First-principles data

Compound & Space group & Case & Method & Remark & Result \\
\hline
gaseous Y(iPr-fmd) & - & name: (N,N'-diisopropylformamidinato)yttrium & ωB97M-V without VV10//ωB97X-D3(BJ) & - & molecular dipole moment 3.37 D \\
amorphous In-Ga-Zn oxide (In:Ga:Zn = 2:1:1) & - & In atom (with a share of the trapped electrons; neighbours O at 2.17, 2.30, 2.33, 2.36 and 2.43 Å; nearest metal Ga at 2.76 Å; 2.96 Å from the defect) at interstitial H (charge -1; as a hydroxyl; nearest metals Zn at 2.5 Å, Ga at 2.8 Å, In at 2.8 Å, In at 3.0 Å and In at 3.0 Å) & r2SCAN & not checked against measurements; a learned potential made the glass; it may ionize in a larger cell; metals trap two of the electrons, and in HSE06 such forms are almost never as stable as charge +1; without the cell's charged background, about 0.2 eV higher per unit of positive charge; with the core hole its sign may differ & initial-state contribution to the In 1s binding energy shift from the average over In atoms in the defect-free film 0.37 eV; initial-state chemical shift of the In 1s XPS binding energy from the same atom's defect-free value 0.08 eV \\
amorphous In-Ga oxide (In:Ga = 3:1) & - & H atom (neighbours In at 1.81 Å (which has 5 O), In at 2.07 Å (5 O); nearest O at 2.52 and 2.62 Å) at interstitial H (charge -1; as H on metal; nearest metals In at 1.8 Å, In at 2.1 Å, In at 3.1 Å, In at 3.5 Å and In at 3.7 Å) & LAK on r2SCAN geometries & such values missed their lab check, which had only other elements; a learned potential made the glass; usually not the lowest form at this charge & C_Q (e²qQ/h) of ²H 0.055 MHz; quadrupolar asymmetry 0.19 \\
CO$_2$ on Si-terminated tetragonal MoSi$_2$(112) with 12.1 preadsorbed O atoms per nm² & - & 1.24 nm² surface supercell & rev-vdW-DF2 & the surface itself rearranges; the layer has a lower arrangement that the search missed; may include a further rebuilding of the surface & longest O-C bond length in the adsorbate 1.18 Å \\
amorphous oxide with a metal composition of In:Ga:Zn = 1:3:2 & - & O atom (bonded to 1 In and 2 Zn; 3.97 Å from the defect) at interstitial H (charge +1; as a hydroxyl; nearest metals Zn at 2.4 Å, Zn at 2.5 Å, In at 2.6 Å, Ga at 2.6 Å and In at 2.7 Å) & r2SCAN & such values missed their lab check; a learned potential made the glass & oxygen-17 quadrupolar coupling C_Q 4.68 MHz; quadrupolar asymmetry 0.25 \\
tetragonal LiCu$_2$P$_2$ & I4/mmm & geometry optimized at the r²SCAN level & HSE06 + Boltzmann transport with a constant mean free path & not checked against measurements & three-axis-averaged transverse orbital Δρ/ρ(0) at Bℓ = 100 T nm (ℓ the mean free path) 0.24 %; three-axis-averaged transverse orbital Δρ/ρ(0) at Bℓ = 1000 T nm (ℓ the mean free path) 9.5 %; longitudinal Lorentz-force magnetoresistance Δρ/ρ$_0$ (three-axis mean, B × mean free path = 100 T nm) 0.15 %; longitudinal Lorentz-force magnetoresistance Δρ/ρ$_0$ (three-axis mean, B × mean free path = 1000 T nm) 7.5 % \\
aqueous cleavage of the Ga-O bond of Ga(OH)2(H2O)-OSn(OH)3 (a cluster model of an oxide of In, Ga, Zn or Sn, such as IGZO or ITO) by OH⁻ & - & with 3 extra water molecules treated explicitly, 1 mol L⁻¹ etchant, via hydrolysis & r2SCAN-D4/SMD//B3LYP-D4 & this method missed its lab check; includes the metal's uptake of water; the metal may hold too few waters; forms with a further bridge, which can be much lower, were left out & ΔG of the reactant complex vs. separated reactants (25 °C) -120.6 kJ mol⁻¹; transition-state Gibbs energy with respect to the separated reactants (Ga–O scission, 25 °C) -100.6 kJ mol⁻¹; Gibbs free energy of the product complex relative to the separated reactants at 25 °C -102.8 kJ mol⁻¹ \\
single W adatom on the Ru(0001) surface whose outermost layer is one-quarter Mn & - & - & transition-state theory on PBEsol & not checked against measurements; the added element's arrangement is assumed & single-path hopping rate in the most favourable direction at 25 °C 0.0020 s⁻¹; single-path hopping rate in the most favourable direction at 100 °C 2.2 s⁻¹; single-path hopping rate in the most favourable direction at 250 °C 6500 s⁻¹; single-path hopping rate in the most favourable direction at 400 °C 540000 s⁻¹ \\
substitutional defect S_Sn in an unsupported 1T-SnS$_2$ sheet one monolayer thick & - & - & dielectric-dependent range-separated hybrid r2SCAN & a further charge may be stable & ground-state charge for electron chemical potential at midgap 0.00 e; most positive stable charge state 2 e; most negative stable charge state -2 e \\
a-Ga-Zn-O (Ga:Zn = 1:5) containing an H_i defect & - & independent structural model 2 with 150 atoms & HISS + transition-state theory with r2SCAN prefactors & a learned potential made the glass; the activation energy is too high, to judge by measurements & log₁₀ D$_{eff}$ (cm² s⁻¹) at 100 °C, accounting for trapping in charge state -1, with the Fermi level at the conduction-band minimum -20.9; log₁₀ D$_{eff}$ (cm² s⁻¹) at 200 °C, accounting for trapping in charge state -1, with the Fermi level at the conduction-band minimum -16.8; log₁₀ D$_{eff}$ (cm² s⁻¹) at 300 °C, accounting for trapping in charge state -1, with the Fermi level at the conduction-band minimum -14.1; log₁₀ D$_{eff}$ (cm² s⁻¹) at 400 °C, accounting for trapping in charge state -1, with the Fermi level at the conduction-band minimum -12.2 \\
amorphous In-Ga oxide (In:Ga = 1:5) & - & O atom (bonded to 3 Ga; 2.85 Å from the defect) at an O vacancy (charge +2; the missing O was bonded to 3 Ga; nearest metals Ga at 2.0 Å, Ga at 2.1 Å, Ga at 2.5 Å, In at 3.0 Å and Ga at 3.3 Å) & HSE06 on r2SCAN geometries & such values missed their lab check; a learned potential made the glass & oxygen-17 quadrupolar coupling C_Q 5.86 MHz \\
aqueous cleavage of the Si-O bond of SiF2-O in the ring SiF2O(SiH2O)2 (a cluster model of strained SiO2) by HF with H3O⁺ & - & associative mechanism, 3 additional explicit waters, preformed etchant complex at 1 mol/L & LC-ωPBE-D3(BJ)/SMD//B3LYP-D4 & this method missed its lab check & largest free energy barrier at 25 °C measured from the reactants or any preceding minimum 65.7 kJ mol⁻¹; decadic logarithm of the Eyring–Polanyi rate per bond in s⁻¹ at 25 °C with the pre-formed etchant complex at 1 mol dm⁻³ 1.3 \\
CH$_3$CHC on the Al-terminated (110) surface of Al$_3$Ti & - & - & RPBE//rev-vdW-DF2 & the same calculation in rev-vdW-DF2 missed its lab check & formation energy (reference species: CH$_4$(g), H$_2$(g)) 3.84 eV \\
the reaction RuCl2(CO)3* → RuCl(CO)3* + Cl* on Al-terminated RuAl(100) & - & - & rev-vdW-DF2 & this method puts whole depositions too far uphill & ΔE$_{rxn}$ (species adsorbed separately) -0.76 eV \\
unsupported w-ZnO(10-10) film (P6_3mc, 6 cation layers) & - & 2×1 supercell, 1 × (O adsorbed as peroxide) per 34 Å² cell on each surface & r2SCAN+rVV10 & not checked against measurements; the k-mesh can miss a band edge & ionisation energy (mean of both faces) 6.41 eV; EA (average of both surfaces) 5.71 eV; computed energy band gap (counting any surface states) 0.71 eV \\
ZrCl$_4$ on the clean rutile SnO$_2$(110) surface & - & non-dissociative adsorption, θ = 0.78 nm⁻² & r2SCAN+rVV10 & not checked against measurements; partly dissociated, with a bond stretched by over 18%; depends on the slab's thickness; at best metastable, as a reacted form is lower in r2SCAN+rVV10 & adsorption energy E$_{ads}$ (negative = exothermic) -3.34 eV \\
clean GaP(001) with the (2×4) mixed-dimer reconstruction & - & reaction AsH3(g) → AsH2* + H* (dissociative adsorption; AsH2 goes to the Ga atom and H to the P atom) at the two atoms of one dimer (bare Ga and bare P), surface cell area 2.36 nm² & r2SCAN+rVV10 & - & As-Ga internuclear distance across the new bond in the optimized product structure 2.44 Å; H-P internuclear distance across the new bond in the optimized product structure 1.42 Å \\
C$_2$F$_3$ + Br⁻ channel of DEA to gaseous C$_2$F$_3$Br & - & parent molecule: bromotrifluoroethylene & ωB97M-V//ωB97X-D3(BJ) & not checked against measurements & reaction threshold energy from thermochemistry at 0 K 0.25 eV \\
regular zinc-oxygen bond near the interface of amorphous HfO$_2$ on amorphous InGaZn$_4$O$_7$ & - & 1.9 Å into the amorphous InGaZn4O7 from interface 2, total charge 0, reaction: among the atoms of Zn-O + HF, a step that breaks Zn-O, Zn-F, O-Hf, Hf-O and O-H and forms Zn-F, O-Hf, O-H and Hf-O & HSE06 & one path at one site in one model; a more direct path may be much lower; may include a change elsewhere in the stack; not checked against measurements & forward activation energy 1.24 eV; E$_a$,rev 0.86 eV \\
bare (-111) surface of the monoclinic polymorph of HfO$_2$ & - & ordered monolayer of the thiol C6H6S (R-SH → RS* + H*, R = phenyl, H* on a surface anion), grafting density 4.58 molecules/nm², 2 per simulation cell & rev-vdW-DF2 & this kind of calculation missed its lab check; such tilts were far too large; protons moved, so the layer isn't quite the equation's product & average inclination of the tails to the substrate normal 44 ° \\
hydrogen-passivated silicon (001) surface with 2×1 periodicity & - & reaction SiH4(g) + H* → SiH3* + H2(g) (exchange with a surface group; the two bonds swap partners) at a surface Ge atom next to Si, surface cell area 2.36 nm² & RPBE//r2SCAN+rVV10 & not checked against measurements & transition-state energy relative to the adsorbed state 2.44 eV; apparent activation energy (TS relative to the separated reactants) 2.63 eV; reverse barrier from the adsorbed products 2.69 eV; effective energy barrier including the desorption step (largest climb from any state to any later state) 2.63 eV \\
P substituting for Si at the coincidence interface of tetragonal MoSi2(110) with Si-terminated 3C-SiC(111) & - & areal solute density 1/0.71 nm⁻², commensurate 4:9 surface cells, θ = 0.1°, ε(SiC) = -2%, -2.3% & RPBE & the same calculation in r2SCAN missed its lab check; an idealized interface, with no sites tried inside the SiC & Rice-Wang ΔW$_{sep}$ per solute, solute retained on the cleaved MoSi$_2$ surface (< 0 embrittling) 0.16 eV \\
cubic iridium (Ir) & Fm-3m & freestanding 1.09 nm thick membrane with (110) surface orientation, made, 8 layers of atoms, upper face decorated with ordered chlorine adatoms at an areal density of 9.5 nm⁻² & r2SCAN & magnetic here, unlike the bulk, perhaps spuriously; functionals differ widely on its moments & Fermi-level DOS normalized per conductor atom 1.02 states/(eV atom) \\
BrF$_3$ + F⁻ channel of DEA to gaseous BrF$_4$ & - & - & r2SCAN-D4//ωB97X-D3(BJ) & not checked against measurements & reaction threshold energy from thermochemistry at 0 K -1.68 eV \\
3C-carborundum & - & fluorine replacing carbon, 3C polytype, charge +2, spin 1/2, about C3v symmetry, nucleus: C with 4 Si at 1.87 to 1.89 Å, 4.53 Å from the atom with the most spin, mean of 6 alike & HSE06 & probably depends on the cell's size & ¹³C isotropic hyperfine parameter a$_{iso}$ 15.2 MHz; dipolar part of the ¹³C hyperfine interaction, (A∥ − A$_{iso}$)/2 0.15 MHz; Voronoi spin population of the atom 0.004 electrons; s-projected spin magnetization within the atom's PAW sphere 0.002 electrons; N$_p$↑ − N$_p$↓ in the atom's PAW sphere 0.001 electrons \\
Au & Fm-3m & free-standing 0.62 nm thick (100) film, 3 atomic layers, 300 K, current along [001] & PBEsol + non-self-consistent spin-orbit coupling on rescaled r2SCAN geometries & not checked against measurements & width-normalized ballistic conductance at ΔE$_F$ = -0.2 eV 7.45 G₀/nm; width-normalized ballistic conductance at ΔE$_F$ = -0.1 eV 7.59 G₀/nm; width-normalized ballistic conductance at ΔE$_F$ = +0.1 eV 7.71 G₀/nm; width-normalized ballistic conductance at ΔE$_F$ = +0.2 eV 7.59 G₀/nm \\
amorphous oxide with a metal composition of In:Ga:Zn = 10:1:1 & - & Zn atom (neighbours O at 1.87, 1.91, 1.96 and 2.12 Å; nearest metal In at 3.01 Å; 2.76 Å from the defect) at interstitial H (charge +1; as a hydroxyl; nearest metals In at 2.5 Å, In at 2.6 Å, Zn at 2.8 Å, In at 3.1 Å and Ga at 3.3 Å) & LAK ΔSCF on r2SCAN geometries & not checked against measurements; a learned potential made the glass; without the cell's charged background, about 0.2 eV higher per unit of positive charge & ΔBE(Zn 2p) relative to the Zn mean in the defect-free film 0.37 eV \\
zinc-blende aluminum monophosphide & - & chlorine replacing phosphorus, charge state +2 & r2SCAN + T-matrix & not checked against measurements; the defect's scattering is probably a little low; a weak resonance can come from the cell's size & frequency of resonant phonon scattering 2.5 THz \\
polar o-ZrO$_2$ with 3.12% of the cations replaced by Sr and 1.56% of the O sites left vacant as compensation & - & (001) layer strained biaxially by -2%, random alloy modelled by a single Zr$_{31}$SrO$_{63}$ SQS, no domain walls, long axis as 1 and polarization direction as 3, fluorite taken as the nonpolar reference & LDA & not checked against measurements & elastic stiffness C$_{11}$ 430 GPa; elastic stiffness C$_{22}$ 366 GPa; elastic stiffness C$_{33}$ 389 GPa; elastic stiffness C$_{23}$ 140 GPa; elastic stiffness C$_{13}$ 148 GPa; elastic stiffness C$_{12}$ 200 GPa \\
TiO$_2$ (anatase, 8 f.u.) with Lu on 1 of the Ti sites and 1 H in interstitial positions & - & lowest-energy config. found, stress = 0, SG Cm & DD-PBE0 on r2SCAN+rVV10 geometries & not checked against measurements; 4f levels left out & computed energy band gap 3.71 eV \\
an isolated pair of neutral Bi atoms & - & lowest electronic state found, spin-unrestricted & scalar-relativistic Hartree-Fock & unlike r2SCAN's & number of unpaired electrons (n$_α$ − n$_β$) at r = 0.7 Å 4 \\
gas-phase dissociative ionization e⁻ + LaCl2(OiPr) → LaCl2⁺ + OiPr + 2 e⁻ & - & - & B2GP-PLYP-D3(BJ)//ωB97X-D3(BJ) & not checked against measurements & reaction threshold energy from thermochemistry at 0 K 11.01 eV \\